Calculated properties

compound; symmetry; functional; mean atoms-in-molecules (AIM) basin volume for Ba [Å^3]; mean atoms-in-molecules (AIM) basin volume for Y [Å^3]; mean atoms-in-molecules (AIM) basin volume for Rh [Å^3]; mean atoms-in-molecules (AIM) basin volume for O [Å^3]
rhombohedral Ba3 O6 Rh1 Y1; R3̄c; r2SCAN; 22.9; 13.0; 11.9; 13.9